r2SCAN+U predicts that the (11-1) surface plane of Ni₃Se₄O₁₀Cl₂ (space group C2/m, no. 12) (outermost layer Cl, subsurface Ni) has a surface energy of 0.27 J/m2.
r2SCAN gives the (101) surface plane of Pd₂Sn (space group Pnma, no. 62) (outermost layer Sn, subsurface Pd and 2 Pd) a surface energy of 1.14 J/m2.
r2SCAN predicts that the (10-2) surface plane of BaGaSbO₅ (space group C2/c, no. 15) (outermost layer 2 O, subsurface BaGaSbO) has a surface energy of 1.12 J/m2.
r2SCAN gives the (100) surface plane of Ca₂TiO₄ (space group I4/mmm, no. 139) (outermost layer Ca₂TiO₄, subsurface Ca₂TiO₄) a surface energy of 1.06 J/m2.
r2SCAN+rVV10 gives the (012) surface plane of BaSbSe₂F (space group P-1, no. 2) (outermost layer SbSe (out of SbSe₂), subsurface Se (out of SbSe₂) and Ba) a surface energy of 0.37 J/m2.
r2SCAN predicts that the (110) surface plane of NaAlP₂S₆ (space group Fdd2, no. 43) (outermost layer 2 S (out of 6 S), subsurface 4 S (out of 6 S) and P) has a surface energy of 0.21 J/m2.
r2SCAN gives the (001) surface plane of BiHP₄O₁₂ (space group P-1, no. 2) (outermost layer O, subsurface O and PO) a surface energy of 0.44 J/m2.
r2SCAN predicts that the (101) surface plane of HgBeS₂ (space group I-42d, no. 122) (outermost layer half a plane of S, subsurface Hg) has a surface energy of 0.65 J/m2.
r2SCAN gives the (001) surface plane of Sr₅Ga₆O₁₄ (space group P2₁/c, no. 14) (outermost layer half a plane of Sr, subsurface Sr) a surface energy of 1.08 J/m2.
r2SCAN gives the (110) surface plane of FeSn₂ (space group I4/mcm, no. 140) (outermost layer half a plane of Sn, subsurface Sn) a surface energy of 0.85 J/m2.
r2SCAN gives the (10-1) surface plane of CuTi(PO₄)₂ (space group P2₁/m, no. 11) (outermost layer 2 O, subsurface O) a surface energy of 0.53 J/m2.
r2SCAN predicts that the (110) surface plane of gersdorffite (NiAsS) (space group P2₁3, no. 198) (outermost layer S, subsurface Ni₂AsS) has a surface energy of 0.98 J/m2.
r2SCAN gives the (101) surface plane of HoTi₂Ga₄ (space group I4/mmm, no. 139) (outermost layer 2 Ga, subsurface Ti) a surface energy of 1.40 J/m2.
r2SCAN predicts that the (001) surface of Nd5Ga3 (space group I4/mcm) (ending in half a plane of Ga over 2 Nd) has a surface energy of 0.90 J/m2.
r2SCAN gives the (112) surface plane of Ca₂Pt₄Ge₃Si (space group P-4m2, no. 115) (outermost layer PtGe, subsurface Ca₂Pt₂GeSi) a surface energy of 0.96 J/m2.
r2SCAN gives the (11-20) surface of Fe(IO3)3 (space group P63) (ending in half a plane of Fe over O) a surface energy of 0.64 J/m2.